First-principles data

HfTi3 (P4/mmm), V substituting for Hf, 1 in 8 / r2SCAN meta-GGA / energy of substitution 0.30 eV
trigonal BaO₉Sn₂Sr₂Ti (P3̄m1) / DFT (PBE) / elastic stiffness constant C44 88.80 GPa / maximum zone-centre vibrational frequency of the computational cell 753.6 cm^-1 / VRH Poisson's ratio 0.248 / polycrystalline P-wave velocity 6.654 km s⁻¹ / polycrystalline shear wave velocity 3.854 km s⁻¹ / θD from elastic constants 533.8 K